Crystal  Space group  Method  Result
RbLiMnBr4  P21/m  r2SCAN+U+rVV10  site-averaged Mn spin moment (incl. induced contributions) 5 μ_B
Pd4 Sc3 Si6 Y2  Immm  r²SCAN  zz component of the Y electric-field-gradient tensor in its principal axis system -0.56 ×10²¹ V/m²; η_Q(Y) 0.64; zz component of the Pd electric-field-gradient tensor in its principal axis system 7.92 ×10²¹ V/m²; η_Q(Pd) 0.52; Pd quadrupolar coupling constant C_Q (absolute value) 126 MHz; highest pure quadrupole resonance frequency of palladium 36.2 MHz
Cd1 Cl3 Rb1  Pnma  r2SCAN + spin-orbit coupling  r²SCAN energy gap with spin-orbit interaction 4.37 eV
Al2 Co1 Fe2 Hf2 Rh1  P-4m2  r²SCAN  E_f -0.51 eV atom⁻¹
ordered CsAuSe0.5S0.5  Amm2  r2SCAN+rVV10  electron DOS effective mass 0.79 mₑ; effective conduction band density of states (300 K) 1.7e+19 per cm³; splitting between the lowest and second-lowest conduction bands 0.16 eV; hole eff. mass 1.0 mₑ; effective hole mass for density of states calculations 1.2 mₑ; valence-band effective DOS at 300 K 3.3e+19 per cm³
F6 Na1 Tl3  Fm-3m  r²SCAN  average electron effective mass 1.20 mₑ
Ir1 Sr1  Cmcm  r²SCAN  N(E_F) with SOC 0.46 per eV per atom
C12H8AgAsF6N4S  P-1  r2SCAN+rVV10  zz component of the Ag electric-field-gradient tensor in its principal axis system 16.9 ×10²¹ V/m²; η_Q(Ag) 0.70; zz component of the As electric-field-gradient tensor in its principal axis system 1.05 ×10²¹ V/m²; η_Q(As) 0.81; As quadrupolar coupling constant C_Q (absolute value) 7.86 MHz; highest pure quadrupole resonance frequency of arsenic 4.34 MHz